Al1 B4 Mo1 [Immm], S-for-B substitution, 1 out of 16; HSE06 hybrid DFT; substitution energy 4.1 eV
ordered In0.5Ga0.5Se [R3m], Cd-for-Ga substitution (site 1 of 2), 1 out of 8; r2SCAN+rVV10 (remark: doubtful: it includes the strain energy of another functional's geometry); substitution energy 0.9 eV
aluminium nitride (AlN), Nb-for-Al substitution, 1 out of 24; DFT-LDA (remark: doubtful: it includes the strain energy of another functional's geometry); substitution energy 4.5 eV
As1 Ir1 Zr1 [P31m], Ge-for-As substitution (next to 3 Ir and 6 Zr), 1 out of 9; PET-OMat-S (machine-learned potential); substitution energy 0.0 eV
cotunnite hafnium(IV) oxide, Pd-for-Hf substitution, 1 out of 8; PET-OMat-S (machine-learned potential); substitution energy 10.4 eV
TaMn4Rh [F-43m], Ru substituting for Rh, 1 in 4; GGA-PBEsol; substitution energy 0.2 eV
Ca1 Hf1 Pd6 [P4/mmm], Na-for-Ca substitution, 1 out of 4; GGA-PBEsol; substitution energy 2.2 eV
delafossite AgAlO2 [R-3m], Zn substituting for Al, 1 in 7; GGA-PBEsol; substitution energy 5.3 eV